r²SCAN+D3(BJ) predicts that a 2D form of ytterbium oxybromide (P4/nmm) (layer count 1) (remark: doubtful) has an enthalpy of formation of -2.76 eV atom⁻¹.
WC predicts that the (010) surface of CuP4 (P21/c) (4.8 Å film) has a D(E) averaged from about 0.2 eV below to about 0.2 eV above E_F of 0.425 states/eV per atom.